When KMn4NCl6 (space group P3) is calculated with r2SCAN+U, the largest site-resolved magnetic moment is 3.93 μ_B, the magnetization is 0.00 T and the energy change from FM to the most stable non-FM ordering is -112 meV per magnetic atom. We ran DFT (r2SCAN) on Rb2AuAlC6 (space group Pmm2) and found that its cell volume per atom is 22 Å³ per atom.